DFT results

formula & case & functional & remark & estimated outward translational kinetic energy of emitted HCl far from the surface, given a recoil of 0.4004 eV [eV] & estimated outward translational kinetic energy of emitted HCl far from the surface, given a recoil of 0.4283 eV [eV] & estimated outward translational kinetic energy of emitted HCl far from the surface, given a recoil of 0.6426 eV [eV] & estimated outward translational kinetic energy of emitted HCl far from the surface, given a recoil of 1.071 eV [eV] \\
\hline
α-quartz SiO2(0001) with 9.7 geminal silanols per nm², then modified (added HCl: 0.7 per nm²) & recoil ejection of HCl from the surface, kick along the outward normal to the group HCl as a whole, which has no covalent bonds to the surface and whose Cl is outermost, 1.44 nm² cell at 0 K & r2SCAN molecular dynamics & not checked against measurements & 0.01 & 0.03 & 0.21 & 0.61 \\